Within r2SCAN+rVV10, a C atom (in C5H4F3O2, which has no bond to the surface; bonded to 3 H and C) of reacted trifluoroacetylacetone (enol) (split into C5H4F3O2 (with no bond to the surface) and H (on N)) on NH$_2$/NH-terminated β-Si$_3$N$_4$(0001) with 6.0 NH$_2$ nm⁻² and 6.0 NH nm⁻² (adsorbate coverage of 0.67 per nm²) (remark: other products may be lower) is found to have a carbon–hydrogen bond length of 1.09 Å, a C–C bond length of 1.51 Å and a height h above the top non-H atom of the adsorbate-free slab of 3.9 Å.
polar orthorhombic (Pca21) HfO2 with Sc on 12.5% of the cation sites and compensating vacancies on 3.12% of the O sites ((111) film at +2% biaxial strain, one quasi-random Hf28Sc4O62 cell, uniform polarization reversal with the polar and spacer layers swapping roles) was studied in LDA (remark: the same calculation in r2SCAN+rVV10 missed its lab check; real films switch at far lower fields), where its intrinsic switching field from the maximum slope of the energy path, forward equals 8.5 MV/cm and its intrinsic switching field from the maximum slope of the energy path, backward equals 7.4 MV/cm.
Within rev-vdW-DF2, Ni(iPr-dad) adsorbed on Ni/Si-terminated NiSi(010) (axes b < a < c) (iPr-dad: 1,4-diisopropyl-1,4-diazabutadiene) (remark: the surface itself rearranges) is found to have a Bader net charge Q$_{ads}$ of -1.44 e, a change in work function due to adsorption of one adsorbate per 1.73 nm² of -0.77 eV and an ω$_{max}$ of the adsorbate (harmonic) of 3067 cm⁻¹.
The (Al$_\text{Sc}$–H$_\text{i}$) defect complex in cubic Sc$_2$O$_3$ (defect charge +1, at the Sc position coordinated by 6 oxygen atoms at 2.12 Å) was studied in r2SCAN (remark: such values missed their lab check), where its initial-state O 1s BE shift vs. pristine bulk (one atom, 1.1 Å from defect center) equals 1.69 eV, its initial-state O 1s BE shift vs. pristine bulk (one atom, 1.8 Å from defect center) equals 0.13 eV, its initial-state O 1s BE shift vs. pristine bulk (one atom, 2.1 Å from defect center) equals 0.09 eV, its initial-state O 1s BE shift vs. pristine bulk (one atom, 2.4 Å from defect center) equals 0.07 eV, its initial-state O 1s BE shift vs. pristine bulk (one atom, 2.6 Å from defect center) equals 0.19 eV and its initial-state O 1s BE shift vs. pristine bulk (one atom, 2.8 Å from defect center) equals 0.51 eV.
A C atom (in C2H5Zn; bonded to 3 H and C) of reacted ZnEt2 (split into C2H5Zn (on Ge and O) and C2H5 (on Si)) on (100) surface of Si$_{0.5}$Ge$_{0.5}$ with each dimer capped by OH at silicon and H at germanium, the groups alternating sides along the row (adsorbate coverage of 0.82 per nm²) was studied in PBEsol ΔSCF on r2SCAN+rVV10 geometries (remark: its lab check passed, but had no case like this; one random arrangement of the alloy; other products may be lower), where its C 1s binding energy (referenced to the vacuum level of the adsorbate-free surface, calibrated to one measured line) equals 289.59 eV.
RuH$_2$(PF$_3$)$_4$ adsorbed on the Al-terminated RuAl(100) surface precovered with 14.9 Al atoms/nm² (periodic surface cell of 1.61 square nanometres) was studied in optB88-vdW//rev-vdW-DF2 (remark: the same calculation in rev-vdW-DF2 missed its lab check on clean surfaces; the layer is metastable), where its surface binding energy of the adsorbate, E$_b$ (negative if bound) equals -0.84 eV.
the aqueous reaction Si(NHSiH$_3$)$_2$(NH$_2$)-NH$_2$ + F⁻ + NH$_4$⁺ (Si–N cleavage, silicon nitride cluster model) (associative route in 1 M pre-associated etchant with 3 extra explicit solvent waters) was studied in LC-ωPBE-D3(BJ)/SMD//B3LYP-D4 (remark: this method missed its lab check; the change with temperature is unreliable; ωB97M-V's Si-N barriers are far below those from measured etch rates), where its log10 of the pseudo-first-order Eyring rate constant per bond in s⁻¹ at 80 °C and 1 mol/L preassociated etchant equals 4.7.
Within PBEsol on r2SCAN+rVV10 geometries, a perovskite CaTiO$_3$ supercell of 8 formula units with 1 Ti replaced by In and another 1 by Ta (lowest-energy config. found, stress = 0, SG P1, pseudocubic a ≤ b ≤ c) (remark: not checked against measurements) is found to have an average Born effective charge of Ta along the a axis of 7.68 e, a mean Born charge of tantalum in the b direction of 7.72 e, a Born effective charge along c averaged over all Ta ions of 6.39 e, an average Born effective charge of In along the a axis of 4.02 e, a mean Born charge of indium in the b direction of 4.07 e and a Born effective charge along c averaged over all In ions of 3.88 e.